DFT results

With ωB97M-V//PBE0-D3(BJ), we obtain for the gas-phase reaction WOF4(NH3) → WOF4 + NH3 (remark: this method missed its lab check) a free energy change ΔG for the reaction at 500 K, 1 bar of 37 kJ mol⁻¹ and a free energy change ΔG for the reaction at 700 K, 1 bar of 10 kJ mol⁻¹.